| Formula | System | Method | Remark | Energy of the heaped or upright form less the flat-lying form [eV] |
|---|---|---|---|---|
| a 5-atom W cluster on W(110) | unreacted with the surface | GGA-PBEsol | the same calculation in r2SCAN+rVV10 missed its lab check | 1.70 |
| Ti_5 adsorbed on O-for-N substituted TiN(111) (the next N layer fully replaced by O) | unreacted with the surface | r²SCAN+rVV10 | this method missed its lab check; rests on an intact structure that is metastable against reacting with the surface; its magnetic state differs between methods; an idealized termination | 0.61 |